When neutral magnesium on the platinum site (Mg_Pt) (site 2 of 4) in MgPt9Al2 (P4/mmm) (48-atom simulation cell) is calculated with PBEsol, the density of states within about 0.4 eV of the Fermi energy is 0.591 states/eV per atom.
When a neutral rhodium-site vacancy (V_Rh) in MgMoRh2 (P4/mmm) (32-atom simulation cell) is calculated with vdW-DF2, the density of states within about 0.4 eV of the Fermi energy is 0.704 states/eV per atom.
We ran HSE06 on Ag8Al3 (C2/m) and found that its density of states within about 0.4 eV of the Fermi energy is 0.228 states/eV per atom.
When Y5ZrN6 (C2/m) is calculated with r²SCAN+D3(BJ), the density of states within about 0.4 eV of the Fermi energy is 0.127 states/eV per atom.
We ran r²SCAN+D3(BJ) on a substitutional boron impurity at the carbon site (B_C) (site 1 of 2) in V4GaC3 (P6_3/mmc) (16.7% B-doped) and found that its density of states within about 0.4 eV of the Fermi energy is 0.394 states/eV per atom.
We ran PBEsol on a neutral Al-on-Pt antisite in Mo3Co2PtAl2 (Pm) (32-atom cell) and found that its density of states within about 0.4 eV of the Fermi energy is 0.944 states/eV per atom, its spin polarization near E_F is -1.02 %, its net spin magnetic moment per cell is 0.339 μ_B and its largest local spin magnetic moment μ_spin is 0.160 μ_B.
When neutral gold on the scandium site (Au_Sc) (14-fold site) in Sc4AuAg2In (R-3m) (32-atom simulation cell) is calculated with AM05, the density of states within about 0.4 eV of the Fermi energy is 0.781 states/eV per atom.
We ran LDA on LaZnAl (Imm2) (remark: doubtful: the average over energy may be far from the value at the Fermi level itself, and can even change the other way) and found that its density of states within about 0.4 eV of the Fermi energy is 0.620 states/eV per atom.
We ran LDA on CsKHf2Te4 (Pm) and found that its density of states within about 0.4 eV of the Fermi energy is 0.506 states/eV per atom.
We ran HSE06 on a substitutional zinc impurity at the copper site (Zn_Cu) (next to 5 Al, 2 Cu and 3 Pt) in Pt2Cu3Al4 (P2/m) (substituted fraction x = 1/12) and found that its density of states within about 0.4 eV of the Fermi energy is 0.281 states/eV per atom.
When a substitutional bismuth impurity at the ruthenium site (Bi_Ru) in RuO2 (ruthenium dioxide) (Pa-3) (12.5% Bi-doped) is calculated with LDA, the density of states within about 0.4 eV of the Fermi energy is 0.591 states/eV per atom.
When Lu4Rh7Ge6 (Im-3m) is calculated with HSE06, the density of states within about 0.4 eV of the Fermi energy is 0.313 states/eV per atom.
When a neutral selenium-site vacancy (V_Se) (site 4 of 4) in Pt5S5Se4Te (P3m1) (45-atom simulation cell) is calculated with rev-vdW-DF2, the density of states within about 0.4 eV of the Fermi energy is 0.288 states/eV per atom.
When Sc3Rh2Pt (P4/mmm) is calculated with PBEsol, the density of states within about 0.4 eV of the Fermi energy is 0.513 states/eV per atom.
We ran BLYP on a substitutional molybdenum impurity at the tungsten site (Mo_W) in WMn4Ru (F-43m) (substituted fraction x = 1/4) (remark: doubtful: the average over energy may be far from the value at the Fermi level itself, and can even change the other way) and found that its density of states within about 0.4 eV of the Fermi energy is 1.300 states/eV per atom.
When a neutral hafnium self-interstitial (Hf_i) in Sc14HfTi (Amm2) (32-atom simulation cell) is calculated with WC, the density of states within about 0.4 eV of the Fermi energy is 1.503 states/eV per atom.